First-principles data

Compound; Case; Theory; Remark; IR band intensity per simulation cell (electric field along the surface normal) [km/mol]
Si(110):H with one H on every atop site; band of the antisymmetric C-H stretch of CH3 bonded to Si (6 modes per cell) at the reacting site after the step Si-H* + SiMe3(NMe2) → Si-SiMe3* + HNMe2, 1.3 nm² surface cell; rev-vdW-DF2; "not checked against measurements; the product may have lower forms"; 14